ordered Si0.5Ge0.5 in P3m1, trigonal by GGA-PBE → C13 26.37 GPa, C33 174.8 GPa, C44 42.73 GPa
Ga3AlPAs3 in Amm2, -0.8% uniaxial strain along [010] by GLLB-SC → calculated bandgap 1.34 eV